First-principles data

Sr2RuGa6 (P-3) by PBEsol+DMFT → largest paramagnetic-state d-shell local moment at long times 0.079 μB, largest instantaneous d-shell moment m_inst 1.448 μB
LaCuO3 (R-3c), substitutional Cd impurity at the Cu site, 25% Cd-doped by PBEsol+DMFT → largest paramagnetic-state d-shell local moment at long times 0.144 μB, largest instantaneous d-shell moment m_inst 0.942 μB
Co8In (I4/mmm) by PBEsol+DMFT → largest paramagnetic-state d-shell local moment at long times 0.826 μB, largest instantaneous d-shell moment m_inst 1.605 μB, mass enhancement m*/m 2.294
CuAl2-type Fe2B, substitutional Au impurity at the Fe site, 1 in every 16 substituted by PBEsol+DMFT → largest paramagnetic-state d-shell local moment at long times 1.349 μB, largest instantaneous d-shell moment m_inst 2.149 μB
VCr2AlB4 (Pmmm) by PBEsol+DMFT → largest paramagnetic-state d-shell local moment at long times 0.231 μB, largest instantaneous d-shell moment m_inst 1.886 μB
TiW5Al2 (P-4m2) by PBEsol+DMFT → largest paramagnetic-state d-shell local moment at long times 0.088 μB, largest instantaneous d-shell moment m_inst 1.598 μB, mass enhancement m*/m 1.035
ilmenite NiTiO3 (R-3), Hf substituting for Ti, 1 in 8 by PBEsol+DMFT (remark: not the ground state) → largest paramagnetic-state d-shell local moment at long times 1.852 μB, largest instantaneous d-shell moment m_inst 1.897 μB
Sc3FeC4 (Immm) by PBEsol+DMFT → largest paramagnetic-state d-shell local moment at long times 0.476 μB, largest instantaneous d-shell moment m_inst 1.793 μB, mass enhancement m*/m 1.408